Calculated properties

compound; space group; case; theory; remark; result
HZO (HfZrO4); Pc; Sr_Hf–Sr_Hf, polar orthorhombic phase, Hf and Zr in alternate (001) planes, charge -1, spin 1/2, about C1 symmetry, nucleus: Hf with 7 O at 2.03 to 2.22 Å, 2.11 Å from the atom with the most spin; DD-PBE0 on HSE06 geometries; "this charge is never the stable one; the isotropic part lacks core polarization"; "isotropic ¹⁷⁷Hf hyperfine coupling a -23.3 MHz; axial ¹⁷⁷Hf hyperfine coupling b (A∥ = a + 2b) -0.76 MHz"
RuSi; Pm-3m; V migration by the interstitial mechanism; PBEsol on r2SCAN geometries; "not checked against measurements; a lower path may be missing"; "migration barrier (in all three dimensions) 0.19 eV; solution energy at the highest saddle (against bulk V) 7.08 eV; migration barrier as a true interstitial, never resting on a host atom's site 0.16 eV"
aluminum nitride (AlN); -; Vac_Al–Y_Al, charge -2, spin 1/2, about Cs symmetry, nucleus: N with 4 Al at 1.87 to 2.23 Å, 2.82 Å from the atom with the most spin; DD-PBE0 on HSE06 geometries; -; "isotropic ¹⁴N hyperfine coupling a 9.61 MHz; axial ¹⁴N hyperfine coupling b (A∥ = a + 2b) 3.19 MHz; quadrupole coupling eQVzz/h of ¹⁴N 0.43 MHz; net spin on the atom (in its Voronoi cell) 0.059 electrons"
complex of hydrogen with silicon-site phosphorus close to where Si3N4 meets (001)-oriented Si; -; 1.2 Å into the Si from interface 1; HISS; "one site in one model; not checked against measurements"; passivation reaction energy (negative if exothermic) exchanging atoms with H2 molecules (Fermi level at mid-gap of Si) 0.05 eV
hafnium dioxide (HfO2); Pca2_1; Sc_Hf–N_O, charge +1, at a 3-fold site of O, C1 symmetry, local vibrational mode: the only one, mainly a stretch of O-N; HSE06 at r2SCAN's lattice; its lab check passed, but had no case like this; harmonic wavenumber 1027 cm-1
OH-covered m-ZrO2(001) with 7.5 nm⁻² bridge-bonded OH, after one-for-one Br-for-OH exchange of 5.6 OH nm⁻²; -; removal of one surface atom as ZrBr4(g), 1.07 nm² cell; rev-vdW-DF2//r2SCAN+rVV10; "not checked against measurements; an upper bound"; removal energy (at the easiest site found, with any ligands taken from the surface) 3.20 eV
a-SiO2 (4.1 OH/nm²); -; band of the Mo-Cl stretch of Cl bonded to Mo (one mode per cell) at the reacting site after the step O-H* + (O)2MoCl3* → (O)3MoCl2* + HCl (earlier: MoCl5 binds at O-H and loses Cl as HCl, then the grafted group loses Cl as HCl to another O-H), 1.5 nm² cell; rev-vdW-DF2; "not checked against measurements; one small patch, and a learned potential made the glass; the product may have lower forms; less sure, as it couples to atoms that were held"; infrared intensity (per cell, field normal to the surface) 30 km/mol
formation of cyclo[C(CC)CCCHCH]* and H* from cyclo[C(CC)CCHCHCH]* on the RuAl(110) facet with Al/Ru termination; -; -; harmonic transition-state theory on r2SCAN+rVV10//rev-vdW-DF2; "the same calculation in rev-vdW-DF2 missed its lab check on barriers; the slab's lower magnetic state isn't used"; "log10 of the forward rate constant in s⁻¹ (200 °C) 5.3; log10 of the forward rate constant in s⁻¹ (300 °C) 6.7; log10 of the forward rate constant in s⁻¹ (400 °C) 7.7; log10 of the backward rate constant in s⁻¹ (300 °C, per site at unit coverages) 4.7"